1. thallium hexachlorostannate (Tl₂SnCl₆) in Fm3̄m: DFT-HSE06 calculated minimum direct band gap 3.78 eV
2. CdMoTe₂ in C2/m: r2SCAN+rVV10 crystal density 6.35 g/cm3, energy relative to the most stable decomposition products 48 meV per atom, cohesive energy Ec 3.42 eV atom⁻¹, electronic density of states at the Fermi level N(EF) 0.19 per eV per atom
3. Gd₂Mg₂O₅ in P1̄: DFT-r2SCAN (remark: the magnetic order is undecided) maximum local magnetic moment 6.86 Bohr magnetons, saturation magnetic polarisation Js 0.00 T, magnetic energy difference ΔE = E_other − EFM (lowest-energy other order) -4 meV per magnetic atom
4. Au₂MoS₄ in C2/m, compare: mixture: BEEF-vdW against the same mixture relaxed again (remark: relaxed again to a c axis 7% longer than its try's) formation energy from competing phases (BEEF-vdW) 44 meV per atom